Calculated properties

TcC4N3 (R-3c) was studied in DFT-r2SCAN, where its atomic volume equals 10.3 Å³/atom.
CaNi5GaSi2 (Cmcm) was studied in DFT-r2SCAN, where its atomic volume equals 14.0 Å³/atom.
CaLuRu4Ge4 (P4/mmm) was studied in DFT-r2SCAN, where its atomic volume equals 17.7 Å³/atom.
Ba2CaZr2O7 (Cmc21) was studied in DFT-r2SCAN, where its atomic volume equals 15.3 Å³/atom.
Within DFT-r2SCAN, VRu₂Sb (Fm3̄m) is found to have an atomic volume of 15.1 Å³/atom.
Cu₂GdI₅ (I4/m) was studied in r²SCAN+rVV10, where its atomic volume equals 33.8 Å³/atom.
potassium hydrosulfide (P2₁/m) was studied in r²SCAN+rVV10, where its atomic volume equals 22.4 Å³/atom.
Within r²SCAN+U, NiAgF₃ (Pnma) is found to have an atomic volume of 12.2 Å³/atom.
Within r²SCAN+U, NbCrCl₂F₄ (C2/c) is found to have an atomic volume of 22.5 Å³/atom.
Within r²SCAN+rVV10, potassium hexafluoroprotactinate(V) (Cmme) is found to have an atomic volume of 16.3 Å³/atom.
Within r²SCAN+U, Mn₃Si₂F₆ (R3̄m) is found to have an atomic volume of 15.1 Å³/atom.
Within DFT-r2SCAN, Os₅W₃V₄ (P4/mmm) is found to have an atomic volume of 14.2 Å³/atom.